Calculations on cubic Ba₂CmReO₆ (Fm3̄m) with r2SCAN yield a formation energy of -2.80 eV per atom.

With r2SCAN+rVV10, we obtain for tetragonal MnRbPS₄ (I4/mcm) a formation energy of -0.81 eV per atom.